DFT results

Task: estimate the SevenNet-0 (machine-learned potential) result for CuLi in Pm3̄m (remark: without LO-TO splitting).
Answer: highest zone-center phonon frequency 305 cm-1

Q: What does MACE-MPA-0 (machine-learned potential) give for Sc₃AlN in P6₃/mmc (remark: without LO-TO splitting)?
A: The highest zone-center phonon frequency is 594 cm-1.

Task: estimate the MACE-MPA-0 (machine-learned potential) result for CsRbH₂S₂ in Pm (remark: without LO-TO splitting).
Answer: highest zone-center phonon frequency 2629 cm-1

Q: What does PET-OMat-S (machine-learned potential) give for RhCu₂Al in P4mm (remark: without LO-TO splitting)?
A: The highest zone-center phonon frequency is 319 cm-1.

Task: estimate the DFT (PBEsol) result for LaCuSb in P6̄m2 (on the lattice of LaPtSb) (remark: without LO-TO splitting).
Answer: highest zone-center phonon frequency 179 cm-1

Task: estimate the hybrid DFT (HSE06) result for MoRu₃ in P6₃/mmc (remark: without LO-TO splitting).
Answer: highest zone-center phonon frequency 249 cm-1

Q: What does DFT (PBEsol) give for ZnAl₂SiN₄ in I4̄2m (remark: without LO-TO splitting)?
A: The highest zone-center phonon frequency is 820 cm-1.

Q: What does DFT (PBEsol) give for Pb₄CdSTe₄ in R3̄m (remark: without LO-TO splitting)?
A: The highest zone-center phonon frequency is 186 cm-1.

Q: What does PET-OMat-S (machine-learned potential) give for CsRb2KH4 in P4/mmm (remark: without LO-TO splitting)?
A: The highest zone-center phonon frequency is 606 cm-1.

Task: estimate the DFT (PBEsol) result for Pb2SeTe in Pmm2 (remark: without LO-TO splitting).
Answer: highest zone-center phonon frequency 87 cm-1

Q: What does SevenNet-l3i5 (machine-learned potential) give for W₂CrSi₂C₅ in P3m1 (on the lattice of W2HfSi2C5) (remark: without LO-TO splitting)?
A: The highest zone-center phonon frequency is 896 cm-1.

Q: What does DFT (PBEsol) give for CaZnAuAl in Cmc21 (remark: without LO-TO splitting)?
A: The highest zone-center phonon frequency is 274 cm-1.

Task: estimate the PET-OMat-S (machine-learned potential) result for GaAlNSb in Cc (remark: without LO-TO splitting).
Answer: highest zone-center phonon frequency 609 cm-1

Q: What does DFT (r2SCAN) give for Cs₂Cd₂BrCl₅ in Cm (remark: without LO-TO splitting)?
A: The highest zone-center phonon frequency is 235 cm-1.

Q: What does DFT (r2SCAN) give for Hg₂PtCu₃ in P3̄m1 (remark: without LO-TO splitting)?
A: The highest zone-center phonon frequency is 170 cm-1.

Task: estimate the DFT (PBEsol) result for MgZn₃Se₄ in Pmm2 (remark: without LO-TO splitting).
Answer: highest zone-center phonon frequency 302 cm-1

Q: What does DFT (PBEsol) give for SrCaSn₃O₈ in Cm (remark: without LO-TO splitting)?
A: The highest zone-center phonon frequency is 603 cm-1.

Task: estimate the DFT (PBEsol) result for FeB-type hafnium monosilicide (remark: without LO-TO splitting).
Answer: highest zone-center phonon frequency 410 cm-1

Q: What does hybrid DFT (HSE06) give for K₂AuBr₂Cl₂ in Cmmm (remark: without LO-TO splitting)?
A: The highest zone-center phonon frequency is 265 cm-1.

Q: What does rVV10 give for boron(III) bromide in P6₃/m (at 3 GPa) (remark: without LO-TO splitting)?
A: The highest zone-center phonon frequency is 761 cm-1.

Task: estimate the DFT (PBEsol) result for CuAl₆Ge₂ in P6̄2m (remark: without LO-TO splitting).
Answer: highest zone-center phonon frequency 317 cm-1

Task: estimate the PET-OMAD-S (machine-learned potential) result for Ca₂AuN in R3m (remark: without LO-TO splitting).
Answer: highest zone-center phonon frequency 401 cm-1

Q: What does PET-OMat-S (machine-learned potential) give for YNiP2 in I-4m2 (remark: without LO-TO splitting)?
A: The highest zone-center phonon frequency is 375 cm-1.

Q: What does PET-MAD-S 1.6+D3(BJ) (machine-learned potential) give for As₂OSeS in P1 (-2.4% biaxial strain in the (010) plane) (remark: without LO-TO splitting)?
A: The highest zone-center phonon frequency is 703 cm-1.